Computed values

[isotropic Eliashberg theory in r2SCAN] Na3BaGe3 in P63/m: superconducting temperature by isotropic Eliashberg theory in r2SCAN, with any correction for spin-orbit coupling = 1.3 K
[isotropic Eliashberg theory in r2SCAN] Ba2Nb5O9 in P4/mmm: superconducting temperature by isotropic Eliashberg theory in r2SCAN, with any correction for spin-orbit coupling = 0.0 K